{"formula": "amorphous InGaZnO4", "case": "O atom (bonded to 1 In, 1 Ga and 2 Zn; 3.05 Å from the defect) at interstitial H (charge -1; as H on metal; nearest metals Zn at 1.6 Å, In at 1.9 Å, Zn at 2.6 Å, Ga at 3.0 Å and In at 3.3 Å)", "xc": "LAK on r2SCAN geometries", "remark": "such values missed their lab check; a learned potential made the glass; usually not the lowest form at this charge", "NQCC C_Q for ¹⁷O [MHz]": -1.19}